Simulation summary

Formula & Symmetry & Case & Theory & Remark & Result \\
\hline
KSrCO3F & P-6m2 & (0001)-plane biaxial strain: +1% & PBE & - & lattice strain Δd/d_0 of the (0001) planes -0.368 % \\
In3P2Sb & P3m1 & - & PET-OMat-S (machine-learned potential) & - & c44 22.84 GPa; polycrystalline Poisson's ratio ν (Hill average) 0.281; H_V (empirical estimate) 3.630 GPa; longitudinal wave speed c_L in a polycrystal 3.998 km s⁻¹; transverse sound velocity v_t of the polycrystalline aggregate 2.207 km s⁻¹; Debye temperature derived from elastic moduli 236.7 K \\
Pd3Bi2S2 & R-3m & - & LDA & - & DOS within ~0.2 eV of E_F 0.450 states/eV per atom \\
Fe2Co4PbSi & R-3m & - & PW91 & - & total magnetic moment per atom 1.18 μB per atom \\
FeBiCl & Pmn21 & - & PBEsol & - & unit cell dimension a 3.448 Å; b-axis lattice constant 6.653 Å; unit-cell parameter c 5.595 Å; mass per unit volume 7.771 g/cm³; avg. NN distance r_NN 2.473 Å \\
Sc2MnFeO6 & Fm-3m & - & PBE & - & mass per unit volume 4.801 g/cm³; avg. NN distance r_NN 2.010 Å; unit cell dimension a 7.432 Å; mean bond length between the Sc site and its 12 nearest neighbours 2.628 Å \\
MgCdZn2S4 & P3m1 & - & mBJ & - & orientationally averaged effective hole mass (harmonic average) 0.790 m₀ \\
Al2SnWO8 & Cm & - & PBE & doubtful & conduction-band effective mass 2.17 m₀ \\
ThTiB4 & Cmmm & keeping the ThVB4 lattice & PBEsol & - & DOS within ~0.4 eV of E_F 0.330 states/eV per atom \\
Cd2Zn2S3Se & P3m1 & (0001)-plane biaxial strain: -1.5% & PET-OMAD-S (machine-learned potential) & without LO-TO splitting & highest phonon wavenumber at q = 0 (without LO–TO splitting) 336 1/cm \\
GaVSe4 & Cmmm & - & r2SCAN & - & total magnetic moment per atom 0.07 μB per atom \\
CdZn5S4Se2 & P3m1 & - & PBE & - & frequency of the lowest Γ-point optical mode (negative values denote imaginary frequencies) 33.97 1/cm \\
PHF2 & P212121 & - & PBE0@PBE & - & theoretical minimum direct energy gap 4.964 eV \\
Al4TeSeS2 & P3m1 & - & r2SCAN+D3(BJ)+SOC & - & average volume per atom 24.7 Å3/atom \\
InAlPSb & R3m & (0001)-plane biaxial strain: +4.5% & PBE & - & strain energy 32.60 meV atom⁻¹; mean in-plane stress (negative in compression) 4.021 GPa \\
Ga2B3P5 & Imm2 & - & PBE & - & conduction-band effective mass 0.36 m₀ \\